Calculated properties

## diamond cubic Si in Fd-3m
PBEsol results
zone-centre transverse optical phonon frequency: 509 1/cm
longitudinal optical phonon frequency at the Γ point: 509 1/cm
experiment: zone-centre TO phonon 15.69 THz (diamond), zone-centre LO phonon 508 cm⁻¹ (diamond, 290 K)

## chalcopyrite ZnSnP2 in I-42d
HSE06+D3 results
remark: the highest polar mode's
zone-centre transverse optical phonon frequency: 379 1/cm

## roquesite (CuInS2)
HSE06+D3 results
remark: the highest polar mode's
zone-centre transverse optical phonon frequency: 342 1/cm

## YbTe in Fm-3m
r2SCANh results
zone-centre transverse optical phonon frequency: 109 1/cm
experiment: zone-centre TO phonon 98 cm⁻¹ (IR)

## zinc-blende GaP
r²SCAN results
zone-centre transverse optical phonon frequency: 360 1/cm
experiment: zone-centre TO phonon 367.3 cm⁻¹ (Raman)

## tetragonal Na3PS4 in P-42_1c, no. 114
r2SCAN0 results
remark: the highest polar mode's
zone-centre transverse optical phonon frequency: 586 1/cm

## pyrophanite (MnTiO3)
PBE+U results
remark: the highest polar mode's
zone-centre transverse optical phonon frequency: 657 1/cm

## AlSb in F-43m, no. 216
PBE0 results
zone-centre transverse optical phonon frequency: 321 1/cm
experiment: zone-centre TO phonon 318.8 cm⁻¹ (zincblende, 300 K, infrared reflection or Raman)